Simulation summary

- orthorhombic Ru2Si (100) on a trigonal CaZn2As2 (0001) substrate: r²SCAN+rVV10 shortest interfacial contact distance 2.43 angstrom, interface dipole potential 0.224 eV
- P42/mnm TaO2(100) on Fm-3m HfO2(111), fit 2: r²SCAN+rVV10 shortest interfacial contact distance 2.04 angstrom, interface dipole potential 0.379 eV
- tetragonal AgLaOS (001) on a monoclinic B4C (010) substrate: r²SCAN+rVV10 shortest interfacial contact distance 1.87 angstrom
- orthorhombic ScGe (010) on a tetragonal PdSe (001) substrate: r²SCAN+rVV10 shortest interfacial contact distance 2.32 angstrom, interface dipole potential -2.01 eV